First-principles data

Mo(110) slab with a p(2×1) array of O adatoms in threefold-coordinated hollows (½ monolayer), surface Mo atom (bonded to O and 10 Mo, and to S of the adsorbate; 1.0 Å below the adsorbate-free surface's top heavy atom) beside intact adsorbed BuSH, coverage 0.89 per nm² by r²SCAN on r²SCAN+rVV10 geometries (remark: at best metastable, as a reacted form is lower) => Q_Bader of Mo (ground state) 0.46 e, Q_Bader of Mo (final state, incl. core-hole charge) 0.02 e